(112̄0)-oriented α-AlF₃, ligand transfer F* + Hhfac → hfac* + HF, which hands hfac to a top Al atom (originally bonded to 5 F), 1.39 nm² surface cell by r2SCAN+rVV10 => Bader charge of the reacting Al atom at the transition state 2.66 e, Bader charge of the reacting F atom at the transition state -0.80 e, Bader charge of the reacting H atom at the transition state 0.79 e
RuAl(110) with 4.0 Cl per nm² on its terrace, etch step *RuCl3 + *Cl → RuCl4(g) (the Ru is an adatom, and takes Cl from the terrace), 1.00 nm² cell by r2SCAN+rVV10 (remark: r2SCAN+rVV10's magnetism here may be an artefact) => Bader charge of the reacting Al atom at the transition state 2.05 e, Bader charge of the reacting Cl atom at the transition state -0.56 e
bare AlN (101̄0) surface, reaction C3H8(g) → CH(CH3)2* + H* (dissociative adsorption; CH(CH3)2 goes to the Al atom and H to the N atom) at two top atoms that face each other across a trough (bare Al and bare N), 1.23 nm² supercell by r2SCAN+rVV10 (remark: charges from the smooth valence density) => Bader charge on the reacting Al atom in the transition state 2.39 e, Bader charge on the reacting N atom in the transition state -2.18 e, Bader charge on the reacting C atom in the transition state -0.49 e, Bader charge on the reacting H atom in the transition state 0.35 e
hydroxylated α-Al₂O₃(0001) with 15.3 bridging OH per nm², reaction O-Al(OMe)2* + H2O → O-Al(OH)(OMe)* + MeOH (co-reactant's ligand exchange; following O-H* + Al(OMe)3 → O-Al(OMe)2* + MeOH; the grafted Al is bonded to one O and two OH of the surface), 1.37 nm² supercell by r2SCAN+rVV10 (remark: charges from the smooth valence density) => Bader charge on the reacting Al atom in the transition state 2.51 e, Bader charge on the reacting H atom in the transition state 0.64 e